- Au1 La2 Mn3 Si4 [P-4m2]: PBE net magnetic moment μ 0.64 μ_B/atom
- Au1 Pt7 [Fm-3m]: EAM (force field) G_Hill 52.42 GPa, VRH Young's modulus 147.6 GPa, C11 316.9 GPa, C12 242.0 GPa, C44 65.69 GPa, VRH Poisson's ratio 0.408
- LaYGeI2, sheet, -0.75% biaxial strain in its plane: PBE (remark: doubtful: the gap is so narrow that the bands may be inverted) harmonic average of the effective mass of holes over crystal directions 0.493 m_e
- C1 Fe1 O2 Sr1 [P4/mmm], AFM stacking of FM (100) layers: MS2 (remark: doubtful: it includes the strain energy of another functional's geometry) relative energy vs. the run started from ferromagnetic order -69.94 meV per Fe atom
- Al2 Ga1 P3 [P3m1]: PBE harmonic average of the effective mass of holes over crystal directions 0.284 m_e
- Li1 Na1 Nb1 O6 Ta1 [R3]: HSE06@PBE calculated E_gap 5.11 eV
- B2 rhodium aluminide: PBEsol V/N 13.3 Å³/atom
- Si9 Sn1 [I-4m2], +0.5% axial strain in the [001] direction: GFN1-xTB (tight binding) (remark: without LO-TO splitting) ω_max(Γ) 456 1/cm
- rock-salt nickel monoxide: PBE (remark: not the ground state) cell parameter a 4.203 Å, density ρ 6.682 g/cc, mean nearest-neighbour distance 2.102 Å, min. Ni–1NN distance 2.102 Å, distance from Ni to its farthest first-shell neighbor 2.102 Å [measured: a = 4.18 Å, density 6.8 g/cm³ (theoretical density)]
- Ba1 Nb2 O6 Sr1 [P4/mmm]: MACE-MPA-0 (machine-learned potential) V/N 13.9 Å³/atom
- Al1 Cd1 In1 O4 [R3m], ε_biax = +1.5% in the (0001) plane, all other strains zero: PBEsol calculated E_gap 0.93 eV
- S2 Se4 Sn3 [C2/m], under biaxial strain of +1.5% in the (100) plane: PBE0@PBE calculated smallest valence-to-conduction band gap at the same k-point 1.903 eV